Computed values

In3Ga (Fmmm) / PBEsol / mass per unit volume 7.267 g/cc / average nearest-neighbor distance around In (CN = 12) 3.225 Å
ordered LaZnSi0.75Ge0.25 (Imm2) / r2SCAN / mass per unit volume 5.944 g/cc / mean nearest-neighbour distance 2.709 Å / length of lattice vector a 4.215 Å / unit cell dimension b 17.68 Å / unit-cell parameter c 7.303 Å / average nearest-neighbor distance around Si (CN = 3) 2.426 Å
Ti4RhAl3 (P1) / PBEsol / mass per unit volume 5.006 g/cc / mean nearest-neighbour distance 2.662 Å / average nearest-neighbor distance around Rh (CN = 12) 2.765 Å
ordered TiIrSi0.25Ge0.75 (Pm) / r2SCAN / mass per unit volume 11.09 g/cc / mean nearest-neighbour distance 2.504 Å / length of lattice vector a 6.288 Å / unit cell dimension b 3.917 Å / unit-cell parameter c 7.331 Å / β angle of the conventional unit cell 90.04 °
Sc6SnGeS4 (C2/m) / r2SCAN / mass per unit volume 4.192 g/cc / mean nearest-neighbour distance 2.643 Å / length of lattice vector a 20.10 Å / unit cell dimension b 3.731 Å / unit-cell parameter c 6.576 Å / β angle of the conventional unit cell 108.8 °
W3Se4STe (P1) / HSE06+D3 / mass per unit volume 9.130 g/cc / mean nearest-neighbour distance 2.481 Å / length of lattice vector a 5.683 Å / unit cell dimension b 5.684 Å / unit-cell parameter c 6.947 Å / average nearest-neighbor distance around S (CN = 3) 2.392 Å
Mg3TaTi2Os6 (Cmmm) / r2SCAN / mass per unit volume 13.72 g/cc / mean nearest-neighbour distance 2.661 Å / length of lattice vector a 4.403 Å / unit cell dimension b 13.21 Å / unit-cell parameter c 6.205 Å / average nearest-neighbor distance around Ta (CN = 8) 2.666 Å
KNaAuAsO4 (I-4) / r2SCAN / mass per unit volume 5.434 g/cc / mean nearest-neighbour distance 2.013 Å / length of lattice vector a 5.869 Å / unit-cell parameter c 7.060 Å / average nearest-neighbor distance around Na (CN = 4) 2.268 Å / average nearest-neighbor distance around Au (CN = 4) 2.370 Å
AlBSb2 (I-42d) / HSE06 / mass per unit volume 4.743 g/cc / mean nearest-neighbour distance 2.402 Å / length of lattice vector a 9.857 Å / unit-cell parameter c 8.110 Å / average nearest-neighbor distance around Al (CN = 4) 2.609 Å / average nearest-neighbor distance around B (CN = 4) 2.365 Å
ordered Ta2Se0.75S0.25 (I4mm) / r2SCAN+D3(BJ) / mass per unit volume 12.94 g/cc / mean nearest-neighbour distance 2.672 Å / length of lattice vector a 4.737 Å / unit-cell parameter c 19.63 Å / average nearest-neighbor distance around Se (CN = 5) 2.701 Å / average nearest-neighbor distance around S (CN = 5) 2.573 Å
K2MoOF5 (I4mm) / HSE06 / mass per unit volume 3.002 g/cc / mean nearest-neighbour distance 2.104 Å / length of lattice vector a 6.046 Å / unit-cell parameter c 8.630 Å / average nearest-neighbor distance around K (CN = 12) 3.048 Å
Sc2Pt7RhIn6 (Pm) / r2SCAN / mass per unit volume 13.30 g/cc / mean nearest-neighbour distance 2.764 Å / average nearest-neighbor distance around Rh (CN = 8) 2.845 Å / average nearest-neighbor distance around Pt (CN = 8) 2.837 Å